Calculated properties

When the reaction Rh(cyclo[CCHCHCHCH])* → Rh* + cyclo[CCHCHCHCH]* on Si-terminated MnP-type RhSi(011) (axes b < a < c) precovered with 15.2 Si per nm² (1.58 nm² cell) is calculated with optB88-vdW//rev-vdW-DF2 (remark: this method puts whole depositions too far uphill; the surface itself rearranges; an adsorbed state may be short-lived), the reaction energy (each species adsorbed separately) is 0.44 eV.